r2SCAN meta-GGA run on amorphous InGaZnO4 of low density (4.75 g/cm³), O atom (bonded to 2 In and 1 Ga; 3.94 Å from the defect) at interstitial H (charge -1; as a hydroxyl; nearest metals Zn at 2.3 Å, In at 2.6 Å, In at 2.7 Å, In at 2.8 Å and Ga at 2.9 Å) (remark: not checked against measurements; a learned potential made the glass; metals trap two of the electrons, and in HSE06 such forms are almost never as stable as charge +1; includes a lasting rearrangement of the glass; without the cell's charged background, about 0.2 eV higher per unit of positive charge; with the core hole its sign may differ) finished: initial-state O 1s binding-energy shift (relative to its element's mean in the defect-free film) = -0.12 eV, initial-state O 1s binding-energy shift (relative to the same atom without the defect) = 0.13 eV
r2SCAN meta-GGA run on amorphous mixed oxide of indium, gallium and zinc in the atomic proportions 5:1:6, O atom (bonded to 1 In and 3 Zn; 3.13 Å from the defect) at an O vacancy (charge 0; the missing O was bonded to 1 In, 1 Ga and 1 Zn; nearest metals Zn at 1.5 Å, Ga at 1.7 Å, In at 2.7 Å, Zn at 3.2 Å and Zn at 3.4 Å) (remark: not checked against measurements; a learned potential made the glass; it may ionize in a larger cell; with the core hole its sign may differ) finished: initial-state O 1s binding-energy shift (relative to its element's mean in the defect-free film) = 0.19 eV, initial-state O 1s binding-energy shift (relative to the same atom without the defect) = -0.03 eV
r2SCAN meta-GGA run on amorphous In-Ga-Zn oxide (In:Ga:Zn = 1:1:2), O atom (bonded to 2 In and 2 Zn; 2.94 Å from the defect) at an O vacancy holding two H (charge 0; as two H on metals; the missing O was bonded to 1 In, 1 Ga and 2 Zn; nearest metals In at 1.9 Å, Zn at 2.4 Å, Zn at 2.4 Å, Ga at 2.7 Å and Zn at 3.4 Å) (remark: not checked against measurements; a learned potential made the glass; includes a lasting rearrangement of the glass; with the core hole its sign may differ) finished: initial-state O 1s binding-energy shift (relative to its element's mean in the defect-free film) = 0.51 eV, initial-state O 1s binding-energy shift (relative to the same atom without the defect) = 0.01 eV
r2SCAN meta-GGA run on amorphous In-Ga-Zn oxide (In:Ga:Zn = 2:1:1), O atom (bonded to 3 In and 1 Zn; 3.16 Å from the defect) at an O vacancy (charge 0; the missing O was bonded to 1 Ga and 2 Zn; nearest metals Ga at 1.6 Å, Zn at 1.6 Å, Zn at 2.8 Å, Zn at 3.0 Å and Zn at 3.3 Å) (remark: not checked against measurements; a learned potential made the glass; with the core hole its sign may differ) finished: initial-state O 1s binding-energy shift (relative to its element's mean in the defect-free film) = -0.19 eV, initial-state O 1s binding-energy shift (relative to the same atom without the defect) = 0.06 eV
r2SCAN meta-GGA run on amorphous In-Ga-Zn oxide (In:Ga:Zn = 3:2:1), O atom (bonded to 2 In and 1 Ga; 2.70 Å from the defect) at an O vacancy (charge 0; the missing O was bonded to 2 In and 1 Ga; nearest metals In at 1.8 Å, In at 2.3 Å, Ga at 2.6 Å, Ga at 3.0 Å and Ga at 3.3 Å) (remark: not checked against measurements; a learned potential made the glass; it may ionize in a larger cell; with the core hole its sign may differ) finished: initial-state O 1s binding-energy shift (relative to its element's mean in the defect-free film) = 0.33 eV, initial-state O 1s binding-energy shift (relative to the same atom without the defect) = 0.23 eV